When the reaction O-H* + Ru(EtCp)2 → O-Ru(EtCp)* + EtCpH (Ru(EtCp)2 = bis(ethylcyclopentadienyl)ruthenium) at a full inhibitor layer of butyltrihydroxysilane (bound by Si(nBu)(OH)3 → SiC4H11O3* + H*; 2.8 per nm²) on methylated amorphous SiO2 (a model of SiOCH), with 2.8 Si-CH3 and 1.4 OH per nm² (1.45 nm² cell, gas at 10 Pa) is calculated with transition-state theory on r2SCAN+rVV10 (remark: not checked against measurements; a higher saddle may lie on the way; a lower path may exist; one patch of a glass that a learned potential made; the slab may have a lower form; with estimated vibrations), the log10 of the net rate per site in s⁻¹, ignoring competing reactions (150 °C) is -37.5, the log10 of the net rate per site in s⁻¹, ignoring competing reactions (250 °C) is -30.6 and the log10 of the net rate per site in s⁻¹, ignoring competing reactions (350 °C) is -25.8.

When the reaction [C4H9S]* + HfCpCl3 → Cl* + [C4H9S]Hf(C5H5)Cl2 (HfCpCl3 = trichloro(cyclopentadienyl)hafnium) at a full inhibitor layer of butanethiol (bound by BuSH → C4H9S* + ½ H2; 6.1 per nm²) on bare Cu(111) (1.48 nm² cell, gas at 10 Pa) is calculated with transition-state theory on optB88-vdW//r2SCAN+rVV10 (remark: not checked against measurements; a surface atom is drawn up, over an unknown barrier; an inhibitor lifts off the surface, over an unknown barrier; from a constrained structure, not a true saddle; the final products' energy is unknown; with estimated vibrations), the log10 of the net rate per site in s⁻¹, ignoring competing reactions (150 °C) is -28.3, the log10 of the net rate per site in s⁻¹, ignoring competing reactions (250 °C) is -23.2 and the log10 of the net rate per site in s⁻¹, ignoring competing reactions (350 °C) is -19.6.

When the reaction MoOCl4 → MoOCl3* + Cl* on bare amorphous Al2O3 (1.11 nm² cell, gas at 10 Pa) is calculated with transition-state theory on optB88-vdW//r2SCAN+rVV10 (remark: r2SCAN+rVV10 missed its lab check on sticking probabilities; one patch of a glass that a learned potential made; the adsorbed molecule has a nearly broken bond), the log10 of the net rate per site in s⁻¹, ignoring competing reactions (150 °C) is 3.2, the log10 of the net rate per site in s⁻¹, ignoring competing reactions (250 °C) is 4.1, the log10 of the net rate per site in s⁻¹, ignoring competing reactions (350 °C) is 4.1 and the log10 of the net rate per site in s⁻¹, ignoring competing reactions (450 °C) is 4.1.

We ran transition-state theory on rev-vdW-DF2//r2SCAN+rVV10 on the reaction [C4H7O2]* + Mo(CO)6 → [C4H7O2]Mo(CO)5* + CO at a full inhibitor layer of butanoic acid (bound by nPrCOOH + NH2* → C4H7O2* + NH3; 4.3 per nm²) on amorphous Si3N4 with surface densities of 4.3 NH2 and 4.3 NH per nm² (1.16 nm² cell, gas at 10 Pa) (remark: not checked against measurements; its edge-sharing tetrahedra may be unusually reactive; one patch of a glass that a learned potential made; the slab has a lower form; with estimated vibrations) and found that its log10 of the net rate per site in s⁻¹, ignoring competing reactions (150 °C) is -13.5, its log10 of the net rate per site in s⁻¹, ignoring competing reactions (250 °C) is -11.0 and its log10 of the net rate per site in s⁻¹, ignoring competing reactions (350 °C) is -9.3.

When the reaction Hf(NMe2)4 → Hf(NMe2)3* + NMe2* (Hf(NMe2)4 = tetrakis(dimethylamido)hafnium) at a full inhibitor layer of methanethiol (bound by MeSH → CH3S* + ½ H2; 8.1 per nm²) on bare W(110) slab (1.48 nm² cell, gas at 10 Pa) is calculated with transition-state theory on r2SCAN+rVV10 (remark: not checked against measurements; from a constrained structure, not a true saddle; the final products' energy is unknown; with estimated vibrations), the log10 of the net rate per site in s⁻¹, ignoring competing reactions (150 °C) is -62.8, the log10 of the net rate per site in s⁻¹, ignoring competing reactions (250 °C) is -52.1 and the log10 of the net rate per site in s⁻¹, ignoring competing reactions (350 °C) is -44.9.

When the reaction Ru(dmbd)(CO)3 → C9H9O3Ru* + H* (by C-H scission; Ru(dmbd)(CO)3 = tricarbonyl(2,3-dimethylbutadiene)ruthenium) at a full inhibitor layer of bis(dimethylamino)dimethylsilane (bound by SiMe2(NMe2)2 → SiC6H17N2* + ½ H2; 1.9 per nm²) on bare Ru(0001) slab (1.57 nm² cell, gas at 10 Pa) is calculated with transition-state theory on r2SCAN+rVV10 (remark: not checked against measurements; an unconfirmed saddle; assumes that the H is carried off; the inhibitors move aside, over an unknown barrier; with estimated vibrations), the log10 of the net rate per site in s⁻¹, ignoring competing reactions (150 °C) is -11.5, the log10 of the net rate per site in s⁻¹, ignoring competing reactions (250 °C) is -9.9 and the log10 of the net rate per site in s⁻¹, ignoring competing reactions (350 °C) is -8.7.

We ran transition-state theory on r2SCAN+rVV10 on the reaction Si-H* + SiMe3(NMe2) → Si-NMe2* + SiHMe3 (SiMe3(NMe2) = (dimethylamino)trimethylsilane) on Si0.5Ge0.5(100)-2×1 surface with one hydrogen atom bonded to each end of every dimer (1.22 nm² cell, gas at 10 Pa) (remark: this method missed its lab check on sticking probabilities; one random arrangement of the alloy; with estimated vibrations) and found that its log10 of the net rate per site in s⁻¹, ignoring competing reactions (150 °C) is -13.2, its log10 of the net rate per site in s⁻¹, ignoring competing reactions (250 °C) is -11.0, its log10 of the net rate per site in s⁻¹, ignoring competing reactions (350 °C) is -9.5 and its log10 of the net rate per site in s⁻¹, ignoring competing reactions (450 °C) is -8.4.

We ran transition-state theory on optB88-vdW//r2SCAN+rVV10 on the reaction triazole → C2H2N3* + H* (by N-H scission; triazole = 1,2,4-triazole) on amorphous HfO2 with 6.7 OH/nm² (1.19 nm² cell, gas at 10 Pa) (remark: r2SCAN+rVV10 missed its lab check on sticking probabilities; one patch of a glass that a learned potential made; the product can fall back, so it assumes a further step that takes 1 s; with estimated vibrations) and found that its log10 of the net rate per site in s⁻¹, ignoring competing reactions (150 °C) is -3.8, its log10 of the net rate per site in s⁻¹, ignoring competing reactions (250 °C) is -3.3, its log10 of the net rate per site in s⁻¹, ignoring competing reactions (350 °C) is -4.5 and its log10 of the net rate per site in s⁻¹, ignoring competing reactions (450 °C) is -5.7.

We ran transition-state theory on optB88-vdW//r2SCAN+rVV10 on the reaction OH* + BuPO3H2 → O2P(OH)Bu* + H2O (BuPO3H2 = butylphosphonic acid) on amorphous MoO3 slab with a surface OH density of 4.1 per nm², modeling the native oxide on molybdenum (1.46 nm² cell, gas at 10 Pa) (remark: r2SCAN+rVV10 missed its lab check on sticking probabilities; a higher saddle may lie on the way; no saddle was found; one patch of a glass that a learned potential made; the path is probably at a poor site) and found that its log10 of the net rate per site in s⁻¹, ignoring competing reactions (150 °C) is -0.7, its log10 of the net rate per site in s⁻¹, ignoring competing reactions (250 °C) is 2.5, its log10 of the net rate per site in s⁻¹, ignoring competing reactions (350 °C) is 3.4 and its log10 of the net rate per site in s⁻¹, ignoring competing reactions (450 °C) is 3.0.

When the reaction Mo(NtBu)2(NMe2)2 → Mo(NtBu)2(NMe2)* + NMe2* (Mo(NtBu)2(NMe2)2 = bis(tert-butylimido)bis(dimethylamido)molybdenum) at a full inhibitor layer of butanal (bound by butanal → C4H7O* + ½ H2; 5.6 per nm²) on TiN(100) (clean surface) (1.78 nm² cell, gas at 10 Pa) is calculated with transition-state theory on r2SCAN+rVV10 (remark: not checked against measurements; from a constrained structure, not a true saddle; its electronic state is in doubt; the final products' energy is unknown; the inhibitors move aside, over an unknown barrier; with estimated vibrations), the log10 of the net rate per site in s⁻¹, ignoring competing reactions (150 °C) is -52.8, the log10 of the net rate per site in s⁻¹, ignoring competing reactions (250 °C) is -44.1 and the log10 of the net rate per site in s⁻¹, ignoring competing reactions (350 °C) is -38.2.

When the reaction [C5H4N]* + Ru(tmm)(CO)3 → [C5H4N]Ru(tmm)(CO)2* + CO (Ru(tmm)(CO)3 = tricarbonyl(trimethylenemethane)ruthenium) at a full inhibitor layer of pyridine (bound by pyridine → C5H4N* + H*; 3.8 per nm²) on bare C54-TiSi2(001) (1.57 nm² cell, gas at 10 Pa) is calculated with transition-state theory on rev-vdW-DF2//r2SCAN+rVV10 (remark: not checked against measurements; from a constrained structure, not a true saddle; the final products' energy is unknown; the slab has a lower form; with estimated vibrations), the log10 of the net rate per site in s⁻¹, ignoring competing reactions (150 °C) is -45.4, the log10 of the net rate per site in s⁻¹, ignoring competing reactions (250 °C) is -37.1 and the log10 of the net rate per site in s⁻¹, ignoring competing reactions (350 °C) is -31.5.

We ran transition-state theory on r2SCAN+rVV10 on the reaction O-[C4H12NSi]* + HfCl4 → O-HfCl3* + [C4H12NSi]Cl at a full inhibitor layer of bis(dimethylamino)dimethylsilane (bound by SiMe2(NMe2)2 + H* → SiC4H12N* + C2H7N; 1.4 per nm²) on Cu2O(100) with bridging OH at an areal density of 5.6/nm², standing in for copper's native oxide (1.43 nm² cell, gas at 10 Pa) (remark: not checked against measurements; with estimated vibrations) and found that its log10 of the net rate per site in s⁻¹, ignoring competing reactions (150 °C) is -12.6, its log10 of the net rate per site in s⁻¹, ignoring competing reactions (250 °C) is -7.7 and its log10 of the net rate per site in s⁻¹, ignoring competing reactions (350 °C) is -4.4.

We ran transition-state theory on rev-vdW-DF2//r2SCAN+rVV10 on the reaction MoCl5 → MoCl4* + Cl* at a full inhibitor layer of butanethiol (bound by BuSH + OH* → C4H9S* + H2O; 2.7 per nm²) on amorphous TiO2 with 4.1 OH/nm² (1.46 nm² cell, gas at 10 Pa) (remark: not checked against measurements; from a constrained structure, not a true saddle; one patch of a glass that a learned potential made; the product can fall back, so it assumes a further step that takes 1 s; with estimated vibrations) and found that its log10 of the net rate per site in s⁻¹, ignoring competing reactions (250 °C) is -7.5, its log10 of the net rate per site in s⁻¹, ignoring competing reactions (400 °C) is -9.0 and its log10 of the net rate per site in s⁻¹, ignoring competing reactions (550 °C) is -9.9.

When the reaction MoO2Cl2 → MoO2Cl* + Cl* on bare Mo(110) slab (1.12 nm² cell, gas at 10 Pa) is calculated with transition-state theory on optB88-vdW//r2SCAN+rVV10 (remark: r2SCAN+rVV10 missed its lab check on sticking probabilities; a structure isn't fully relaxed; an upper limit; no saddle was found; other bonds change too; the adsorbed molecule has a nearly broken bond), the log10 of the net rate per site in s⁻¹, ignoring competing reactions (150 °C) is 4.3, the log10 of the net rate per site in s⁻¹, ignoring competing reactions (250 °C) is 4.2, the log10 of the net rate per site in s⁻¹, ignoring competing reactions (350 °C) is 4.2 and the log10 of the net rate per site in s⁻¹, ignoring competing reactions (450 °C) is 4.1.

We ran transition-state theory on optB88-vdW//r2SCAN+rVV10 on the reaction HfCl4 → HfCl3* + Cl* on bare WC(0001), ending in W (0.88 nm² cell, gas at 10 Pa) (remark: r2SCAN+rVV10 missed its lab check on sticking probabilities; a higher saddle may lie on the way; a lower, reacted state exists; an upper limit; no saddle was found; the adsorbed molecule has a nearly broken bond) and found that its log10 of the net rate per site in s⁻¹, ignoring competing reactions (150 °C) is 4.2, its log10 of the net rate per site in s⁻¹, ignoring competing reactions (250 °C) is 4.1, its log10 of the net rate per site in s⁻¹, ignoring competing reactions (350 °C) is 4.1 and its log10 of the net rate per site in s⁻¹, ignoring competing reactions (450 °C) is 2.8.

When the reaction [C6H6N]* + HfCl4 → Cl* + [C6H6N]HfCl3 at a full inhibitor layer of aniline (bound by aniline + OH* → C6H6N* + H2O; 3.9 per nm²), less one molecule per cell, on amorphous Ta2O5 with 4.7 OH/nm² (1.27 nm² cell, gas at 10 Pa) is calculated with transition-state theory on r2SCAN+rVV10 (remark: not checked against measurements; in the adsorbed product the ligand only bridges to the surface; no saddle was found; one patch of a glass that a learned potential made; the product can fall back, so it assumes a further step that takes 1 s; the products lie above the transition state; the slab has a lower form; with estimated vibrations), the log10 of the net rate per site in s⁻¹, ignoring competing reactions (150 °C) is -3.0, the log10 of the net rate per site in s⁻¹, ignoring competing reactions (250 °C) is -1.5 and the log10 of the net rate per site in s⁻¹, ignoring competing reactions (350 °C) is -0.4.